DFT results

B1 calcium oxide, +3% axial strain in the [110] direction by LDA → E(ε) − E(0) 7.166 meV per atom, longitudinal stress in uniaxial tension (+) or compression (−) 5.952 GPa
orthorhombic Ca$_{4}$SSe$_{3}$ (Cmmm, #65), biaxial ε$_{∥}$ = -3.6%, (001) plane by PBEsol → E(ε) − E(0) 24.04 meV per atom, average in-plane stress (tensile positive) -4.605 GPa
TiSi3C4 (Pmm2), +1% biaxial strain in the (001) plane by GFN1-xTB (tight binding) → E(ε) − E(0) 2.006 meV per atom, average in-plane stress (tensile positive) 2.805 GPa
ZrSiO4 (I41/amd), -1% biaxial strain in the (110) plane by rigid-ion Morse (force field) → E(ε) − E(0) 2.483 meV per atom, average in-plane stress (tensile positive) -3.689 GPa
rhombohedral potassium niobate, biaxial ε$_{∥}$ = +1%, (11$\bar{2}$0) plane by PBEsol → E(ε) − E(0) 1.934 meV per atom, average in-plane stress (tensile positive) 2.354 GPa
SrCO3 (R3m), -1.5% uniaxial strain along [0001] by PBEsol → E(ε) − E(0) 0.473 meV per atom, longitudinal stress in uniaxial tension (+) or compression (−) -0.646 GPa
cubic LaFeF$_{6}$ (Fm$\bar{3}$m, #225), biaxial ε$_{∥}$ = +0.8%, (110) plane by PET-OMat-S (machine-learned potential) → E(ε) − E(0) 0.867 meV per atom, average in-plane stress (tensile positive) 0.872 GPa
monoclinic MgPbSn$_{4}$Se$_{6}$ (P2/m, #10), +3.6% [001]/[010] shear strain by SCAN+rVV10 → E(ε) − E(0) 4.513 meV per atom, tangential stress 1.493 GPa
tetragonal SrNiSi (P4/nmm, #129), biaxial ε$_{∥}$ = +0.5%, (001) plane by CHGNet 0.3.0 (machine-learned potential) (remark: doubtful: it relaxed to a cell whose proportions differ from the given one's by over 8%) → E(ε) − E(0) 0.319 meV per atom, average in-plane stress (tensile positive) 0.379 GPa
orthorhombic CdBe$_{3}$S$_{3}$Se (Pmm2, #25), +1.5% axial strain in the [100] direction by r2SCAN → E(ε) − E(0) 1.468 meV per atom, longitudinal stress in uniaxial tension (+) or compression (−) 1.774 GPa
Fe3Al (Fm-3m), +2% biaxial strain in the (001) plane by SevenNet-0 (machine-learned potential) → E(ε) − E(0) 3.164 meV per atom, average in-plane stress (tensile positive) 2.234 GPa
Ruddlesden–Popper Sr$_{3}$Ti$_{2}$O$_{7}$ (I4/mmm, #139), biaxial ε$_{∥}$ = -1.6%, (001) plane by r2SCAN → E(ε) − E(0) 6.862 meV per atom, average in-plane stress (tensile positive) -5.510 GPa
orthorhombic copper(I) dicyanamide (Cmcm, #63), biaxial ε$_{∥}$ = +2%, (001) plane by vdW-DF3-opt1 (remark: doubtful: it relaxed to a cell whose proportions differ from the given one's by over 8%) → E(ε) − E(0) 0.190 meV per atom, average in-plane stress (tensile positive) 0.566 GPa
trigonal RbAg$_{3}$Te$_{2}$ (P$\bar{3}$m1, #164), biaxial ε$_{∥}$ = +1.6%, (0001) plane by MACE-MPA-0 (machine-learned potential) (remark: doubtful: it relaxed to a cell whose proportions differ from the given one's by over 8%) → E(ε) − E(0) 1.166 meV per atom, average in-plane stress (tensile positive) 0.295 GPa
cubic HfRuRhGa (F$\bar{4}$3m, #216), biaxial ε$_{∥}$ = +3%, (001) plane by PET-OMat-S (machine-learned potential) → E(ε) − E(0) 27.94 meV per atom, average in-plane stress (tensile positive) 9.457 GPa
wurtzite InAs (P63mc), +1.6% uniaxial strain along [0001] by LDA → E(ε) − E(0) 2.172 meV per atom, longitudinal stress in uniaxial tension (+) or compression (−) 1.635 GPa
monoclinic AlGaTe$_{3}$ (Cc, #9), biaxial ε$_{∥}$ = -2%, (100) plane by LDA → E(ε) − E(0) 6.530 meV per atom, average in-plane stress (tensile positive) -1.782 GPa
TiAu4 (I4/m), +2.4% biaxial strain in the (110) plane by EAM (force field) → E(ε) − E(0) 5.390 meV per atom, average in-plane stress (tensile positive) 1.879 GPa
orthorhombic Ca$_{2}$ThS$_{4}$ (Cmmm, #65), -1.5% axial strain in the [001] direction by MS-PBEl → E(ε) − E(0) 1.893 meV per atom, longitudinal stress in uniaxial tension (+) or compression (−) -1.377 GPa
GaTaO4 (Cmmm), +1% uniaxial strain along [100] by rSCAN → E(ε) − E(0) 1.691 meV per atom, longitudinal stress in uniaxial tension (+) or compression (−) 5.632 GPa
tetragonal CaPb$_{2}$SnTe$_{4}$ (P4/mmm, #123), biaxial ε$_{∥}$ = -1.2%, (001) plane by r2SCAN → E(ε) − E(0) 3.783 meV per atom, average in-plane stress (tensile positive) -1.542 GPa
Na2YBiTe4 (P2/m), -1% biaxial strain in the (100) plane by r2SCAN → E(ε) − E(0) 1.114 meV per atom, average in-plane stress (tensile positive) -0.557 GPa
monoclinic RbCdIrBr$_{4}$Cl$_{2}$ (C2, #5), biaxial ε$_{∥}$ = +3.6%, (100) plane by PBEsol → E(ε) − E(0) 4.811 meV per atom, average in-plane stress (tensile positive) 0.544 GPa
rhombohedral Pb$_{3}$CdSnS$_{5}$ (R3m, #160), -1% axial strain in the [0001] direction by PBEsol → E(ε) − E(0) 0.422 meV per atom, longitudinal stress in uniaxial tension (+) or compression (−) -0.557 GPa